Simulation summary

Within r2SCAN, P replacing Mo at the coincidence heterointerface of the tetragonal polymorph of MoSi2, (110) face, and the Ti-terminated (111) face of TiN (most open Mo site substituted (one solute per 0.71 nm²), 4:9 commensurate cells, misorientation 0.1°, TiN strains 0.9% and 0.6%) (remark: not checked against measurements; an idealized interface, with no sites tried inside the TiN) is found to have a segregation energy from a substitutional site in bulk MoSi2 (negative if bound) of -4.00 eV.

Within r²SCAN+rVV10, HfCl4 adsorbed on hydroxylated tetragonal SrTiO3(001), SrO-ended, with 3.3 OH that bridge two Sr and 3.3 lattice OH per nm² (coverage 0.83 per nm², intact) (remark: the real surface's reconstruction is left out; the surface is metastable, as it has a lower form; a bond of the surface opens) is found to have a net Bader charge on the adsorbate of -0.36 e and a vacuum level shift on adsorption of 2.39 eV.

Zr–N bond scission by HF(aq) in the ZrF3-NHZr(OH)3 cluster model of an oxidized Zr nitride surface (3 extra explicit H2O, [etchant] = 1 M, incoming ligand coordinates to the metal first) was studied in ωB97M-V/C-PCM//B3LYP-D4 (remark: this method missed its lab check; the change with temperature is unreliable; the metal has fewer neighbors than in many solids, so may react far more easily than its film; the metal may hold too few waters; ωB97M-V's barriers on metals are below measured ones; forms with a further bridge, which can be much lower, were left out), where its log10 of the Eyring rate per bond in s⁻¹ (80 °C, 1 mol/L of etchant) equals 2.6.

the gas-phase reaction HCl + SiH3OSiOSiH3 → SiHCl(OSiH3)2 (second reactant: a molecular model of a twofold Si, which is a silylene; surface modeled: silica) was studied in PW6B95-D3(BJ)//ωB97X-D3(BJ) (remark: not checked against measurements), where its reaction enthalpy at 298 K equals -242.7 kJ/mol.

Within harmonic transition-state theory on RPBE//rev-vdW-DF2, the elementary step HCO* → CH* + O* at the Co/Si-terminated (110) surface of CoSi2 is found to have a log10 of the forward rate constant in s⁻¹ (200 °C) of 7.4, a log10 of the forward rate constant in s⁻¹ (300 °C) of 8.4, a log10 of the forward rate constant in s⁻¹ (400 °C) of 9.0 and a log10 of the backward rate constant in s⁻¹ (300 °C, per site at unit coverages) of -4.4.

gaseous SiMe3(NC4H8) (name: trimethyl(pyrrolidino)silane) was studied in binary-encounter-Bethe (BEB) theory on Hartree-Fock orbitals with an ωB97M-V threshold (remark: not checked against measurements), where its peak total electron-impact ionization cross section equals 23.9 Å² and its electron energy at the peak of the ionization cross section equals 74 eV.

The point defect Ga_Hf in ordered Hf0.5Zr0.5O2 (Pc) (M_tot = 1 μ_B at q = 0, M_tot = 0 μ_B at q = -1) was studied in HSE06 (remark: the same atoms are lower as another defect), where its mass-weighted displacement ΔQ between the charge states (0/-1) equals 3.19 amu^½ Å and its largest displacement of an atom between the charge states (0/-1) equals 0.21 Å.

The etch step (*O)2SiF2 + CH3F(g) → (*O)SiF3 + *OCH3 (CH3F breaking the Si-O back bond; once the site has reacted with 1 HF) on amorphous SiO2 with a surface OH concentration of 4.1 × 10¹⁴ cm⁻² (1.45 nm² slab cell, reaction at the Si with starting bonds of 1.57 and 1.58 Å to F and 1.60 and 1.61 Å to O, of which the 1.61 Å one is cleaved) was studied in HSE06-D3(BJ)//r²SCAN+rVV10 with a ωB97M-V cluster correction (remark: not checked against measurements; one patch of a glass that a learned potential made; one site of one small amorphous model; the surface is metastable, as it has a lower form), where its adsorption energy before reaction (negative if bound) equals -0.37 eV and its reaction energy (from the separated reactants to the product) equals -0.43 eV.

A Ga atom (bonded to 5 O; 3.37 Å from the defect) at an O vacancy (charge +2; the missing O was bonded to 2 In and 1 Zn; nearest metals Zn at 2.1 Å, In at 2.2 Å, In at 2.4 Å, Ga at 3.1 Å and Ga at 3.4 Å) in glassy InGaZnO4 was studied in LAK on r²SCAN geometries (remark: such values missed their lab check; a learned potential made the glass; the sign means little, as η is near 1), where its quadrupole coupling C_Q of ⁷¹Ga equals -10.6 MHz.

wurtzite-type Al0.83Sc0.17N with lanthanum substituted on 4.17% of the cation sites (σ = 0, monodomain, single SQS configuration, Al38Sc8La2N48) was studied in HSE06 (remark: the same calculation in r2SCAN+rVV10 missed its lab check), where its piezoelectric constant d33 equals 10.0 pm/V, its piezoelectric constant d31 equals -4.0 pm/V, its piezoelectric constant d15 equals -3.9 pm/V and its piezoelectric constant d33,f of a clamped film (along c) equals 6.54 pm/V.

Within transition-state theory on r²SCAN+rVV10, the reaction AsH3(g) → AsH2* + H* (dissociative adsorption) at the two atoms of one dimer (bare Si and bare Si) on clean Si(001)-2×1 with a single Sb atom at the nearest non-bonded equivalent surface site (cell cross-section 2.36 nm² parallel to the surface) (remark: this method missed its lab check on barriers) is found to have a log10 of the rate of crossing the barrier in s⁻¹ (from the gas at 1 Torr, per free site, 600 °C) of 4.5, a log10 of the rate of crossing the barrier in s⁻¹ (from the gas at 1 Torr, per free site, 800 °C) of 4.2, a log10 of the rate of crossing the barrier in s⁻¹ (from the gas at 1 Torr, per free site, 1000 °C) of 4.0, a log10 of the rate constant of crossing the barrier in s⁻¹ (from the adsorbed state, 400 °C) of 9.1, a log10 of the rate constant of crossing the barrier in s⁻¹ (from the adsorbed state, 600 °C) of 9.9 and a log10 of the rate constant of crossing the barrier in s⁻¹ (from the adsorbed state, 800 °C) of 10.4.

CHCCH adsorbed on N/Ti-terminated TiN(100) was studied in rev-vdW-DF2 (remark: this method missed its lab check), where its formation energy (against CH4(g) and H2(g)) equals 5.20 eV.

RhF3 adsorbed on the Rh(111) surface was studied in rev-vdW-DF2 (remark: some starts fell apart, so it may be short-lived), where its shortest bond from adsorbate Rh to surface Rh equals 2.46 Å, its shortest bond from adsorbate F to surface Rh equals 2.09 Å and its longest Rh-F bond length within the adsorbate equals 2.02 Å.

Within RPBE//rev-vdW-DF2, the reaction Ru(cymene)(chd)* → Ru(cyclo[C(C(CH3)2)CHCHC(CH3)CHCH])(chd)* + H* on Ru(10-11) (chd: 1,3-cyclohexadiene, cymene: p-cymene) is found to have an energy of the transition state relative to the gas-phase reactant of 1.34 eV.

The reaction [C4H9O3P]H* + Mo(NtBu)2(NMe2)2 → [C4H9O3P]Mo(NtBu)2(NMe2)* + HNMe2 (Mo(NtBu)2(NMe2)2 = bis(tert-butylimido)bis(dimethylamido)molybdenum) at a full inhibitor layer of butylphosphonic acid (bound by BuPO3H2 + OH* → PC4H10O3* + H2O; 5.4 per nm²) on amorphous Al2O3 with 7.2×10¹⁴ OH/cm² (cell footprint 1.11 nm²) was studied in r²SCAN+rVV10 (remark: not checked against measurements; a chelated product may be lower; one patch of a glass that a learned potential made; the reference layer relaxed to a lower form; the slab has a lower form), where its reaction energy (from the separated reactants to the adsorbed products) equals -0.01 eV and its reaction energy (from the separated reactants to the separated products) equals 0.31 eV.

Within PBEsol ΔSCF on r²SCAN+rVV10 geometries, an I atom (bonded to 2 Ru and Al of the surface) of reacted TiI4 (split into I3Ti (on Al and Ru) and I (on Al and Ru)) on bare RuAl(110) surface (coverage = 1.00/nm2) (remark: not checked against measurements; other products may be lower) is found to have a core-level I 3d5/2 binding-energy shift (relative to I bonded to Ti in gaseous titanium tetraiodide, after adding the adsorbate-free surface's work function) of -1.66 eV.